Simulation summary

Formula & Space group & Theory & Swelling with the Mg, against the emptied crystal [%] & Mean voltage for removing all the Mg [V] & Mean binding energy of the Mg [eV per atom] & Energy above rivals with all the Mg removed [meV per atom] & Energy above rivals once emptied of Mg [meV per atom] \\
\hline
Mg$_2$Mn$_2$Ta$_2$O$_9$ & P$\bar{3}$c1 & r²SCAN+U & 16.9 & 3.20 & 6.39 & 199 & 199 \\